{"formula": "bare Ru(0001)", "case": "(1-ethyl-1,4-cyclohexadiene)(ethylbenzene)ruthenium adsorbed on a full inhibitor layer of aniline (bound by aniline → C6H6N* + ½ H2; 1.9 per nm²), 1.57 nm² cell", "xc": "r2SCAN+rVV10", "remark": "not checked against measurements", "molecular adsorption energy (negative if bound) [eV]": -1.15}
{"formula": "reaction Mo((CH3)3CN)2(N(CH3)2)2* → Mo((CH3)3CN)2(CH3NCH2)(N(CH3)2)* + H* on Mo(110) precovered with 9.1 NH per nm²", "case": "1.75 nm² cell", "xc": "rev-vdW-DF2", "remark": "the layer rearranges into a higher form than its reference, and a lower one may exist", "C-H bond length in the transition state (breaking bond) [angstrom]": 1.60, "ν‡ (magnitude of the imaginary frequency, fixed slab) [1/cm]": 870, "net QTAIM charge on the adsorbate in the transition state [e]": -1.75, "zero-point vibrational energy correction to the forward reaction barrier [eV]": 0.02}
{"formula": "amorphous indium gallium oxide with an atomic In:Ga ratio of 1:1", "case": "Ga atom (bonded to 4 O; 3.72 Å from the defect) at an O vacancy (charge 0; the missing O was bonded to 3 In; nearest metals In at 1.8 Å, In at 2.0 Å, In at 2.0 Å, Ga at 3.2 Å and In at 3.6 Å)", "xc": "HSE06 on r2SCAN geometries", "remark": "such values missed their lab check; a learned potential made the glass", "C_Q (e²qQ/h) of ⁷¹Ga [MHz]": 19.3}
{"formula": "MgCl2(10-14)", "case": "reaction Mg(en)* + 2 Cl* → Mg vacancy + MgCl2(en)(g) (en = ethylenediamine) at a top Mg atom (originally bonded to 5 Cl), 1.56 nm² cell", "xc": "r2SCAN+rVV10", "remark": "not checked against measurements", "desorption energy (E_des) of the etch product [eV]": 3.00}
{"formula": "gaseous ZrMeCl", "case": "name: chloro(methyl)zirconium", "xc": "ωB97X-D3(BJ)", "remark": "a ground state's spin is unsure", "Zr–C separation [angstrom]": 2.204, "Zr–Cl separation [angstrom]": 2.358, "angle between the Zr–C and Zr–Cl bonds [degrees]": 126}
{"formula": "the gas-phase oxidative addition Ir(acac)(CO)2 + CH3CH2I → Ir(C2H5)(acac)I(CO)2", "case": "acac: acetylacetonate", "xc": "r2SCAN-D4//ωB97X-D3(BJ)", "remark": "the same calculation in ωB97M-V missed its lab check on activation energies; backside and radical paths weren't searched", "singlet TS enthalpy relative to isolated reactants (T = 298 K) [kJ/mol]": 150.3}
{"formula": "4H-SiC", "case": "yttrium substituting for carbon, 4H polytype, quasi-cubic (k) C site, charge +3, Y relaxed off the site, like an interstitial beside a vacancy", "xc": "PBEsol", "remark": "from a small supercell, whose images affect the defect strongly", "minimum yttrium–silicon separation within the combined coordination environment of Y and its starting site [angstrom]": 2.36, "Y–Si distance for the 2nd nearest Si atom among the neighbors of Y and of its initial site [angstrom]": 2.39, "Y–C distance for the 2 nearest C atoms among the neighbors of Y and of its initial site [angstrom]": 2.42, "interatomic distance between Y and the 3rd through 4th nearest of the silicon atoms neighboring it or its unrelaxed position [angstrom]": 2.74}
{"formula": "CH2CH* → CH2* + CH* on Si-terminated tetragonal MoSi2(112)", "xc": "harmonic transition-state theory on rev-vdW-DF2", "remark": "this method missed its lab check on barriers; the surface itself rearranges", "log10 k_fwd (s⁻¹) at 200 °C": 5.3, "log10 k_fwd (s⁻¹) at 300 °C": 6.4, "log10 k_fwd (s⁻¹) at 400 °C": 7.1, "log10 kb (s⁻¹ per site, unit coverages) at 300 °C": 4.2}
{"formula": "amorphous multicomponent oxide with In, Ga and Zn cations in a mole ratio of 1:3:6", "case": "O atom (bonded to 4 Zn; to 3 Zn without the defect; 3.11 Å from the defect) at an O vacancy holding two H (charge 0; as two H on metals; the missing O was bonded to 1 Ga and 3 Zn; nearest metals Zn at 2.0 Å, Zn at 2.1 Å, Ga at 2.6 Å, Zn at 2.8 Å and Zn at 3.3 Å)", "xc": "LAK on r2SCAN geometries", "remark": "such values missed their lab check; a learned potential made the glass", "¹⁷O C_Q [MHz]": -2.72}
{"formula": "gas-phase reaction IrH(PF3)4 + NH3 → Ir(NH2)(PF3)4 + H2", "xc": "r2SCAN-D4//PBE0-D3(BJ)", "remark": "not checked against measurements; a species has a lower, rearranged form", "ΔrH(298 K) [kJ/mol]": 120.0}
{"formula": "otherwise H-terminated AlN(0001)", "case": "reaction GaCH3(g) + NH2* → NH(GaH(CH3))* (insertion in a surface bond) at a surface Al atom, H on three top atoms in four, a neighbouring Al bears H, 1.00 nm² cell", "xc": "r2SCAN+rVV10", "remark": "not checked against measurements; a higher saddle may lie on the way; the surface rearranged as it relaxed", "ETS relative to separated reactants [eV]": -0.08, "reverse activation energy [eV]": 2.24}
{"formula": "gaseous SF2", "xc": "PBE0-D3(BJ)", "S-L bond length (L bound through F) [angstrom]": 1.592, "IAO partial charge of the central S atom [e]": 0.86, "Bader partial charge on the S centre [e]": 1.32}